Simulation summary

a mean-field microkinetic model on r2SCAN+rVV10//rev-vdW-DF2 (worse than guessing on published processes) run on thermal ALD of CuAl2 on Al/Cu-terminated θ-CuAl2(101) from [Cu(iPr-amd)]2, then AlH3(N(CH3)3), doses: 10 Pa for 2 s then 100 Pa for 10 s, with 5 s purges, iPr-amd: N,N'-diisopropylacetamidinate (remark: this model missed its lab check; growth from the precursor alone may be false; the precursor already loosens a ligand as it lands; the model has no sink for the precursor's carbon, so any that stays limits growth; saturation is unsure, as dense layers rebuild the surface; the cycles deposit an excess of the co-reactant's metal, off the film's composition, with solid AlN favoured; the amount may depend on the film's assumed reach; the co-reactant alone keeps depositing its own metal; not yet steady) finished: net growth per cycle (GPC) of Al at 200 °C = 280 atoms/nm², net growth per cycle (GPC) of Cu at 200 °C = 15 atoms/nm²